Simulation summary

Compound	Theory	Result
Rb2P3 (001)/tellurium dioxide (101)	r²SCAN+rVV10 with HSE06 band edges	barrier height for holes going from Rb2P3 to TeO2 3.59 eV; barrier height for electrons going from TeO2 to Rb2P3 0.823 eV
YNiSb (110)/CsS (101)	r²SCAN+rVV10 with HSE06 band edges	barrier height for holes going from YNiSb to CsS 2.14 eV; barrier height for electrons going from CsS to YNiSb -0.160 eV
bismuth oxybromide (001)/CZTS (001), fit 2	r²SCAN+rVV10 with HSE06 band edges	barrier height for holes going from BiOBr to Cu2ZnSnS4 -2.66 eV; barrier height for electrons going from Cu2ZnSnS4 to BiOBr -1.20 eV
cubic zirconia (110)/bismuth orthosilicate (110)	r²SCAN+rVV10 with HSE06 band edges	barrier height for holes going from ZrO2 to Bi4Si3O12 -0.594 eV; barrier height for electrons going from Bi4Si3O12 to ZrO2 -0.434 eV
bismuth oxyselenide (101)/RbYS2 (11-20)	r²SCAN+rVV10 with HSE06 band edges	barrier height for holes going from Bi2O2Se to RbYS2 0.272 eV; barrier height for electrons going from RbYS2 to Bi2O2Se -2.00 eV
TcP3 (100)/rhombohedral alumina (01-12)	r²SCAN+rVV10 with HSE06 band edges	barrier height for holes going from TcP3 to Al2O3 4.14 eV; barrier height for electrons going from Al2O3 to TcP3 -3.10 eV
silver phosphate (110)/InGaAs2 (100) [zincblende (110)]	r²SCAN+rVV10 with HSE06 band edges	barrier height for holes going from Ag3PO4 to InGaAs2 -0.746 eV; barrier height for electrons going from InGaAs2 to Ag3PO4 0.463 eV
SrMg2Sb2 (0001)/gallium arsenide (110), fit 3	r²SCAN+rVV10 with HSE06 band edges	barrier height for holes going from SrMg2Sb2 to GaAs 0.267 eV; barrier height for electrons going from GaAs to SrMg2Sb2 0.256 eV
potassium hydride (100)/calcium fluoride (111)	r²SCAN+rVV10 with HSE06 band edges	barrier height for holes going from KH to CaF2 4.93 eV; barrier height for electrons going from CaF2 to KH -0.0583 eV
iridium trifluoride (0001)/hexagonal molybdenum ditelluride (0001)	r²SCAN+rVV10 with HSE06 band edges	barrier height for holes going from IrF3 to MoTe2 -0.378 eV; barrier height for electrons going from MoTe2 to IrF3 1.64 eV
zinc gallate (100)/strontium hafnate (010)	r²SCAN+rVV10 with HSE06 band edges	barrier height for holes going from ZnGa2O4 to SrHfO3 -1.23 eV; barrier height for electrons going from SrHfO3 to ZnGa2O4 -2.55 eV
cubic lead titanate (110)/aluminum fluoride (10-14)	r²SCAN+rVV10 with HSE06 band edges	barrier height for holes going from PbTiO3 to AlF3 3.93 eV; barrier height for electrons going from AlF3 to PbTiO3 -4.11 eV
R-3 CaSnO3(0001) on Fm-3m Li2Te(111)	r²SCAN+rVV10 with HSE06 band edges	barrier height for holes going from CaSnO3 to Li2Te -2.75 eV; barrier height for electrons going from Li2Te to CaSnO3 -0.866 eV
P-4m2 CdZnTe2(100) [zincblende (110)] on P63/mmc WSe2(0001)	r²SCAN+rVV10 with HSE06 band edges	barrier height for holes going from CdZnTe2 to WSe2 -0.186 eV; barrier height for electrons going from WSe2 to CdZnTe2 -0.0723 eV
zinc-blende boron nitride (111)A/rhombohedral gallium oxide (0001), fit 2	r²SCAN+rVV10 with HSE06 band edges	barrier height for holes going from BN to Ga2O3 2.86 eV; barrier height for electrons going from Ga2O3 to BN 4.02 eV
Fm-3m HgF2(111) on Fd-3m Ge(111)	r²SCAN+rVV10 with HSE06 band edges	barrier height for holes going from HgF2 to Ge -1.88 eV; barrier height for electrons going from Ge to HgF2 -0.0691 eV